Crystal  System  Theory  Remark  IIR per cell (E ⊥ surface) [km/mol]
amorphous SiO2 with 4.1 OH per nm²  band of the O-H stretch of hydrogen-bonded OH bonded to Si (one mode per cell) at the reacting site after the step O-H* + (O)2MoCl3* → (O)3MoCl2* + HCl (earlier: MoCl5 binds at O-H and loses Cl as HCl, then the grafted group loses Cl as HCl to another O-H), 1.5 nm² cell  rev-vdW-DF2  not checked against measurements; one small patch, and a learned potential made the glass; the product may have lower forms  9.2